- Fe₂Co (P3̄m1): DFT (PBEsol) unit-cell edge length a 3.954 angstrom, unit-cell edge length c 2.435 angstrom, mass per unit volume 8.591 g cm⁻³, mean nearest-neighbour (NN) spacing 2.420 angstrom, shortest bond length from Co to its first coordination sphere 2.420 angstrom, longest Co–X distance (X = first-shell neighbor) 2.435 angstrom